DFT (PBEsol) run on Cd2Bi (P6_3/mmc) finished: density = 9.490 g/cm³, mean distance to the nearest neighbour = 3.052 Å, lattice constant a = 5.359 Å, lattice constant c = 6.104 Å, mean distance from the Cd site to its first shell of neighbours = 3.344 Å